Simulation summary

trigonal Sn7Ge3Si2 [P3m1], -2.4% strain applied along the [1-100] axis by PBE => atomic volume 30.2 A^3/atom